r²SCAN+rVV10 gives Cr3TeI7 [P3m1] a highest magnetic moment on any atom of 3.13 Bohr magnetons, a magnetisation μ0M of 0.29 T and a FM stabilisation energy against the most favourable competing order of 3 meV per magnetic atom.